Simulation summary

Formula & Case & Method & Length of the new In-O bond in the product [Å] & Length of the new C-Hf bond in the product [Å] \\
\hline
bare monoclinic HfO2(-111) & reaction InMe3 → InMe2* + Me* (dissociative adsorption), 1.31 nm² cell & r2SCAN+rVV10 & 2.13 & 2.24 \\